compound, symmetry, case, theory, remark, result
AlGaGdLuO6, "P-1, No. 2", "(-112) slab, against: GaN", "band alignment (HSE06, as a correction to r2SCAN)", about 0.3 eV less on a face of like energy, HSE06 hole injection barrier from GaN 1.58 eV; HSE06 limiting barrier height from GaN at the most stable surface 1.58 eV
GeHfO6Sr2, "I4/m, No. 87", (001) slab, "band alignment (HSE06, as a correction to r2SCAN)", from the mean of two faces 2.0 eV apart; about 1.9 eV more on a face of like energy, HSE06 hole injection barrier from GaN -0.57 eV; HSE06 limiting barrier height from GaN at the most stable surface -0.57 eV
AlGe2Hf3LaO18Sr5, "P21/m, No. 11", "(001) slab, against: GaN", "band alignment (HSE06, as a correction to r2SCAN)", from the mean of two faces 1.3 eV apart; about 0.3 eV more on a face of like energy, HSE06 hole injection barrier from GaN -0.85 eV; lower of the HSE06 electron and hole injection barriers from GaN -0.85 eV